{"formula": "H-covered Ge(111)", "case": "band of the bend of GeH bonded to three Ge (2 modes per cell) at the reacting site before the step GeH3(g) + H* → GeH4(g) (at a surface Ge atom), 1.2 nm² cell", "xc": "rev-vdW-DF2", "remark": "not checked against measurements", "infrared intensity (per cell, field normal to the surface) [km/mol]": 0.0}
{"formula": "α-cristobalite SiO2(101) with 4.9 single silanols per nm²", "case": "band of the O-H stretch of hydrogen-bonded OH bonded to Hf and Si (one mode per cell) at the reacting site before the step O-HfCl3* + NH3 → O-HfCl2(NH2)* + HCl (earlier: HfCl4 binds at O-H and loses Cl as HCl), 1.6 nm² cell", "xc": "rev-vdW-DF2", "remark": "not checked against measurements", "infrared intensity (per cell, field normal to the surface) [km/mol]": 1.0}
{"formula": "surface-hydroxylated α-Al2O3(0001) with bridge-bonded OH at an areal density of 15.3 nm⁻²", "case": "band of the O-H stretch of OH bonded to two Al (one mode per cell) at the reacting site after the step O-H* + SiH3(NSi2H6) → O-SiH3* + disilazane, 1.4 nm² surface cell", "xc": "PBEsol", "remark": "not checked against measurements; the product may have lower forms", "infrared intensity (per cell, field normal to the surface) [km/mol]": 61}
{"formula": "(2×1) reconstruction of clean Si(001)", "case": "band of the rock of SiH3 bonded to Si (2 modes per cell) at the reacting site after the step SiH4(g) → SiH3* + H* (at the two atoms of one dimer (bare Si and bare Si)), 2.4 nm² surface cell", "xc": "rev-vdW-DF2", "remark": "not checked against measurements; the product may have lower forms", "infrared intensity (per cell, field normal to the surface) [km/mol]": 1.1}
{"formula": "hydroxylated w-ZnO(0001) with a bridging OH density of 5.6 nm⁻²", "case": "band of the skeletal bend at Mo bonded to Cl and four O (mixed with the Zn-O stretch of O bonded to Mo and Zn; the higher in wavenumber of 2 such; one mode per cell) at the reacting site after the step O-H* + MoO2Cl2 → O-MoO2Cl* + HCl, 1.1 nm² surface cell", "xc": "PBEsol", "remark": "not checked against measurements; the slab has an unscreened polarization field; the product may have lower forms", "infrared intensity (per cell, field normal to the surface) [km/mol]": 1.1}
{"formula": "β-Si3N4(0001) with 6.0 NH2 and 6.0 NH per nm²", "case": "band of the scissor of NH2 bonded to Si (2 modes per cell) at the reacting site after the step N-H* + Si(nPr)Cl3 → N-Si(nPr)Cl2* + HCl, 1.5 nm² cell", "xc": "rev-vdW-DF2", "remark": "not checked against measurements; the product may have lower forms", "infrared intensity (per cell, field normal to the surface) [km/mol]": 26}
{"formula": "hydroxylated m-HfO2(-111) with 2.3 terminal and 2.3 bridging OH groups per nm²", "case": "band of the bend of OH bonded to two Hf (the higher in wavenumber of 2 such; one mode per cell) at the reacting site before the step Mo(CO)6 → Mo(CO)5* + CO, 1.3 nm² surface cell", "xc": "r2SCAN+rVV10", "remark": "not checked against measurements", "infrared intensity (per cell, field normal to the surface) [km/mol]": 0.4}
{"formula": "amorphous Ta2O5 with 4.7 OH per nm²", "case": "band of the O-H stretch of hydrogen-bonded OH bonded to Ta (one mode per cell), 1.3 nm² cell", "xc": "PBEsol", "remark": "not checked against measurements; one small patch, and a learned potential made the glass", "infrared intensity (per cell, field normal to the surface) [km/mol]": 0.1}
{"formula": "Ru(0001) (clean)", "case": "band of the Mo-Cl stretch of Cl bonded to Mo (one mode per cell) at the reacting site after the step MoO2Cl2 → MoOCl2* + O*, 1.0 nm² surface cell", "xc": "rev-vdW-DF2", "remark": "not checked against measurements; the product may have lower forms", "infrared intensity (per cell, field normal to the surface) [km/mol]": 33}